DFT results

formula, space group, system, functional, V/N [Å3/atom]
RbTaSe2, P-6m2, -, optB88-vdW, 24.2
RhPtAl2, Pmmm, -, HSE06, 13.7
SrCu2Te2, I4/mmm, -1.2% uniaxial strain along [100], PET-MAD-S 1.6+D3(BJ) (machine-learned potential), 23.6
orthorhombic La2NiSi3, No. 25, -, r2SCAN+rVV10, 20.9